According to r²SCAN, ScCsO2 in P6_3/mmc has a magnetization M of 0.00 Bohr magnetons per atom. According to r²SCAN, HgRuCsAs in Cmce has a magnetization M of 0.00 Bohr magnetons per atom. According to r²SCAN, Ni2Zr3Sc in Pmc2_1 has a magnetization M of 0.00 Bohr magnetons per atom. According to r²SCAN, BeGeF6 in R-3 has a magnetization M of 0.00 Bohr magnetons per atom.